Simulation summary

| Compound | Space group | Functional | net magnetic moment μ [Bohr magnetons per atom] |
|---|---|---|---|
| orthorhombic Sc4GeTe3 | Cmmm | r2SCAN+rVV10 | 0.00 |
| monoclinic VZnO3F | C2/m | r2SCAN+rVV10 | 0.00 |
| triclinic Al10Zn3Ca3Te20 | P1 | DFT-r2SCAN | 0.00 |
| monoclinic V4Ti5C6 | C2/m | DFT-r2SCAN | 0.00 |
| monoclinic In2PbBaGe8N14 | Cm | DFT-r2SCAN | 0.00 |
| tetragonal NbHfSi2SbSe | P4/nmm | DFT-r2SCAN | 0.00 |
| orthorhombic La3NTe3 | Pnma | r2SCAN+rVV10 | 0.00 |
| orthorhombic PtLaBaSi3 | Cmme | DFT-r2SCAN | 0.00 |